r²SCAN+rVV10 predicts that ethanol adsorbed on hydroxylated monoclinic ZrO₂ (-111) surface with a bridging OH density of 4.5 nm⁻² (1.33 nm² periodic slab model) (remark: includes a rearrangement of the surface) has a nearest-neighbor distance from the molecule's O to surface Zr of 2.24 Å, a nearest-neighbor distance from the molecule's H to surface O of 1.48 Å, a Δd_max(O–H)/d_0 upon adsorption of 9 % and a total Bader charge of the adsorbed molecule of 0.00 e.